| Compound | Symmetry | System | Theory | Remark | Result |
|---|---|---|---|---|---|
| zinc-blende SiC | - | Au_Si center, S = 1/2 defect in 3C, Q = +2, ~C_3v | r2SCAN on HSE06 geometries | - | summed spin population Σρ(Au) 0.18 electrons; summed spin population Σρ(C) 0.75 electrons; summed spin population Σρ(Si) 0.07 electrons |
| rutile GeO2 | P42/mnm | Au on Ge's site, charge -1, spin 1, about D2h symmetry | HSE06 | - | summed spin population Σρ(Au) 1.05 electrons; summed spin population Σρ(Ge) 0.02 electrons; summed spin population Σρ(O) 0.93 electrons |
| diamond cubic Si | Fd-3m | Au on Si's site next to Ge on Si's site, charge +1, spin 1, about Cs symmetry | PBEsol on HSE06 geometries | the ground state is unsure | summed spin population Σρ(Au) 0.29 electrons; summed spin population Σρ(Ge) 0.04 electrons; summed spin population Σρ(Si) 1.67 electrons |